DFT results

La4CoBi [C2/m] by DFT (r2SCAN) => absorption cross section per unit volume of a small sphere in water from 400 to 700 nm 16 μm²/μm³, absorption cross section per unit volume of a small sphere in water from 700 to 1350 nm 5.5 μm²/μm³
Ag$_{2}$CoV$_{2}$S$_{6}$ [C2/m] by DFT (r2SCAN) => closest Co–S contact distance 2.26 Å, closest V–S contact distance 2.29 Å, closest Ag–S contact distance 2.35 Å
Cu2GaAsSe4 [I-42m] by hybrid DFT (HSE06) => theoretical energy gap 0.5 eV
Ta4BS5 [C2/m] by DFT (r2SCAN) => Drude plasma frequency 2.47 eV, Fermi-surface rms average of v$_{F}$ 4.42 ×10⁵ m/s, bulk resistivity × electron mean free path 41.4 ×10⁻¹⁶ Ω m², lowest plasma frequency ω$_{p}$ 0.78 eV, largest intraband plasma frequency 3.93 eV, resistivity × MFP along the best axis 18.7 ×10⁻¹⁶ Ω m²
Cs$_{2}$As$_{3}$ [Fmmm] by r2SCAN+rVV10 => volume per atom 39 Å³ per atom
La$_{2}$MgAl$_{7}$ [P$\bar{4}$m2] by DFT (r2SCAN) => ΔH$_{f}$ -0.4 eV/atom
CuInW$_{2}$O$_{8}$ [C2/c] by DFT (r2SCAN) => hole mass 10° off the bc-plane normal 1.7 m_0, hole eff. mass (10° from c) 5.8 m_0, effective hole mass parallel to b 7.8 m_0
Li$_{3}$ScBr$_{4}$Cl$_{2}$ [C2] by DFT (r2SCAN) => Bader volume averaged over Li sites 3.9 Å^3, Bader volume averaged over Sc sites 10.0 Å^3, Bader volume averaged over Br sites 37.7 Å^3, Bader volume averaged over Cl sites 32.3 Å^3
ScNi$_{2}$Rh [P4/mmm] by DFT (r2SCAN) => Drude plasma frequency 4.65 eV, Fermi-surface rms average of v$_{F}$ 3.94 ×10⁵ m/s, bulk resistivity × electron mean free path 9.84 ×10⁻¹⁶ Ω m², lowest plasma frequency ω$_{p}$ 4.59 eV, largest intraband plasma frequency 4.78 eV, resistivity × MFP along the best axis 9.39 ×10⁻¹⁶ Ω m²
HfZr3C2Te2 [P3m1] by DFT (r2SCAN) => ΔH$_{f}$ -1.0 eV/atom
Ac$_{2}$O$_{2}$Se [P$\bar{3}$m1] by DFT (r2SCAN) => density-of-states mass of conduction electrons 0.42 m_0, CB effective density of states at 300 K 6.9e+18 cm⁻³, energy separation to the next conduction band 1.85 eV, hole mass 1.4 m_0, m*$_{DOS}$,h 2.9 m_0, N$_{V}$ (300 K) 1.2e+20 cm⁻³
Rb$_{2}$Al$_{2}$SnSi [P4mm] by DFT (r2SCAN) => average interband contribution to Im(ε) in the 800–2500 nm range 4.2